With r2SCAN meta-GGA, we obtain for O_{i}-Si_{C} in 4H-SiC [P6_3mc] (4H phase, q = +2, C lattice site with 4 C–Si distances of 1.88–1.90 Å) (remark: such values missed their lab check) a C 1s binding energy shift from the defect-free crystal in the initial-state approximation, for one atom 3.4 Å from the defect centre (lower value of 2 site types at this distance) of 0.56 eV and an initial-state ΔEB(C 1s) w.r.t. perfect crystal (one atom at r = 3.4 Å from defect center, higher-valued of 2 site types at this r) of 1.04 eV.
With r2SCAN meta-GGA, we obtain for the O_{C} defect in C [Fd-3m] (defect charge of -2) (remark: such values missed their lab check) a mean C 1s BE shift vs. defect-free bulk in the initial-state approximation (2 atoms 2.6 Å from the defect centre, higher-valued of 2 groups at this distance) of -1.16 eV, a C 1s EB(defective) − EB(pristine) in the initial-state picture for an atom 2.8 Å from the defect centre of -1.31 eV and an initial-state EB(defective) − EB(pristine) for C 1s, averaged over 4 atoms 2.9 Å from the defect center of -2.12 eV.